## Mg/Ta co-doped tetragonal ZrO₂ (P42/nmc) with 3.12% Mg and 6.25% Ta on the cation sites, stress-free, one quasi-random Zr29Ta2MgO64 cell
r2SCAN+rVV10 results
density (ρ): 6.296 g/cm³
effective IR-active phonon frequency: 182 cm^-1

## Si₀.₅Ge₀.₅(100)-(2×1) with one H per dimer atom, after substituting I for 1.6 H per nm², reaction H(surface) + 1/2 I2(g) → I(surface) + 1/2 H2(g), 1.23 nm² cell
r2SCAN+rVV10 results
remark: this method missed its lab check on metals; one random arrangement of the alloy
average reaction energy from zero to this coverage: -1.05 eV